DFT results

1. CoCuBeSi [#216]: r²SCAN formation energy per atom -0.16 eV/atom
2. Mg3Zr4N7 [#139]: r²SCAN formation energy per atom -1.64 eV/atom
3. Rh2SnTe [P21/c]: r2SCAN+rVV10 formation energy per atom -0.46 eV/atom
4. MnV2(PO4)2 [#14]: r2SCAN+U formation energy per atom -2.42 eV/atom
5. Cu2RuCl5 [#8]: revTPSS formation energy per atom -0.37 eV/atom
6. Ba14Ag14Sb13P [#174]: HSEsol formation energy per atom -0.92 eV/atom
7. La5CTe4 [#87]: r2SCAN+rVV10 formation energy per atom -1.48 eV/atom
8. CaScAl3O7 [#9]: HSE formation energy per atom -3.25 eV/atom
9. SrCu6In6 [#71]: r²SCAN formation energy per atom -0.14 eV/atom
10. ZnFe7Si4O16 [#14]: r2SCAN+U formation energy per atom -2.21 eV/atom
11. ordered BeSe0.5S0.5 [#186]: HSE formation energy per atom -1.04 eV/atom
12. Sr2HfO4 [#55]: r²SCAN formation energy per atom -3.41 eV/atom
13. ScMo2 [#227]: r²SCAN formation energy per atom 0.02 eV/atom
14. Ba7Mg2Nb6O24 [#166]: HSE formation energy per atom -2.97 eV/atom
15. Si6O11S2 [#5]: HSEsol formation energy per atom -2.63 eV/atom
16. Co20TaSe42 [P-3]: r2SCAN+rVV10 formation energy per atom -0.33 eV/atom